{"formula": "SiH3SiH2SiH2 adsorbate on a tetragonal MoSi2(112) slab with Si termination and a pre-existing I adlayer of 5.6 atoms nm⁻²", "case": "supercell area of 1.24 nm²", "xc": "rev-vdW-DF2", "remark": "this method missed its lab check on clean surfaces; the surface itself rearranges; the layer rearranges into a higher form than its reference, and a lower one may exist; the search may have missed a lower arrangement of the layer", "formation energy ΔE_f with respect to gaseous SiH4 and H2 [eV]": -0.08, "ΔE_ads relative to the clean surface (positive = weaker adsorption) [eV]": 0.95}
{"formula": "amorphous InGaZnO4 of low density (5.24 g/cm³)", "case": "Ga atom (bonded to 5 O; to 4 O without the defect; 3.96 Å from the defect) at an O vacancy holding two H (charge 0; as two H on metals; the missing O was bonded to 1 In, 1 Ga and 1 Zn; nearest metals Ga at 1.7 Å, Zn at 2.0 Å, In at 2.6 Å, Zn at 3.0 Å and In at 3.6 Å)", "xc": "DFT-r2SCAN", "remark": "such values missed their lab check; a learned potential made the glass; includes a lasting rearrangement of the glass; the sign means little, as η is near 1", "C_Q (e²qQ/h) of ⁷¹Ga [MHz]": -22.8, "η_Q": 0.98}
{"formula": "SiC (carborundum)", "sg": "F-43m", "case": "carbon vacancy in the silicon core of the 30° Shockley partial, Burgers vector 1/6⟨112⟩, line along ⟨110⟩, glide plane (111), core structure: glide set, with its core atoms paired along the line, one defect per 12.3 Å of line", "xc": "HSE06 on r2SCAN geometries", "remark": "the same calculation in r2SCAN missed its lab check in Si", "defect–dislocation interaction energy at E_F = E_g/2 above the VBM, attraction counted as positive, charge +1 at the core and +2 in bulk [eV]": 1.03, "defect–dislocation binding energy for q = +2, positive for attraction [eV]": 0.95, "defect–dislocation binding energy for q = +1, positive for attraction [eV]": 1.67, "defect–dislocation binding energy for q = 0, positive for attraction [eV]": 2.32}
{"formula": "near-surface F out-diffusion in Ru(0001)", "case": "the most weakly bound atom of an adsorbed layer of 5.2 F atoms/nm² (3 per cell), with the others left on the surface, from its most stable site 2.15 to 4.3 Å deep to that on the surface", "xc": "BEEF-vdW on rescaled rev-vdW-DF2 geometries", "remark": "not checked against measurements; metastable, as a structure with a displaced host atom lies lower; the saddle leads to a state with a displaced host atom; the saddle leads to a state with another adatom moved; not the effective barrier, as the route passes a lower minimum that would trap the atom", "saddle-point energy relative to the initial site, ZPE not included [eV]": 1.37}